DFT results

CoFe (space group Cmme), (010) surface, 5.9 Å film
functional: PBEsol
WF: 4.98 eV

MnCo (space group P-6m2, No. 187), (11-20) surface plane, 4.9 Å thin film
functional: r²SCAN
remark: doubtful
WF: 4.54 eV